Computed values

Experiment gives Al0.2Ga0.8As (alloy, F-43m) a band gap of 1.76 eV (film, low temperature, -400 mV bias, photocurrent onset). We ran DFT-HSE06 on rhombohedral gallium aluminum arsenide Ga4AlAs5 [R3m] and found that its theoretical band gap is 1.55 eV. We ran PBEsol+DMFT on tetragonal CaFe2Si2N [I4/mmm] and found that its theoretical band gap is 0.00 eV.